vanadium titanium oxide V2Ti2O7 (space group No. 2), (010) surface, slab thickness = 5.0 Å; HSE06 hybrid DFT; average nearest-neighbor distance: 1.859 Å; distance between the top and bottom atomic planes of the slab: 3.867 Å; minimum distance between any two atoms: 1.796 Å
rutile MgF2 (110), slab thickness = 13.1 Å; r2SCAN meta-GGA; computed direct band gap: 6.986 eV; vs expt.: bulk MgF2 (P42/mnm): optical gap 11.8 eV (single crystal)
platinum palladium antimonide Pt4Pd3Sb (space group No. 139), (100) surface, slab thickness = 9.9 Å; GGA-PBEsol; computed bandgap: 0.00 eV
Al2NAs (space group No. 156), carbon-on-nitrogen substitution, 1 out of 9; r2SCAN meta-GGA; D(E) averaged from about 0.4 eV below to about 0.4 eV above EF: 0.104 states/eV per atom